Computed values

VAg2O4 in C2/m, monoclinic by hybrid DFT (HSE06) => computed band-gap energy 1.04 eV
Al3Ni2Th in P6/mmm, hexagonal by DFT (r2SCAN) => bulk modulus B_0 132 GPa
CuScGe in R3m, rhombohedral by DFT (r2SCAN) => crystal density 6.01 g/cm³, decomposition energy ΔE_d (compound minus competing phases) 41 meV atom⁻¹, cohesive energy of the solid 4.60 eV per atom, density of states at the Fermi energy 0.14 per eV per atom
pyrite-type RuTe2 by DFT (r2SCAN) => crystal density 8.87 g/cm³, cohesive energy of the solid 4.00 eV per atom; vs experiment: density 9.066 g/cm³ (pyrite)
KBSe3 in Cc, monoclinic, spin polarisation off by r²SCAN+rVV10 => rigidity modulus 11.1 GPa, E 28.4 GPa
PtXeF6 in P-1, triclinic by r²SCAN+D4 => crystal density 5.42 g/cm³
TaTiH in P2, monoclinic by DFT (r2SCAN) => maximum atomic magnetic moment μ_max 0.22 Bohr magnetons, spontaneous magnetization 0.13 T, modulus of the electron spin polarization P(E_F) 5 %, energy gain of the FM state over the most stable alternative spin configuration 1 meV per magnetic atom
α′-Ca(BH4)2 in I-42d by hybrid DFT (HSE06) => V/N 10.3 Å^3/atom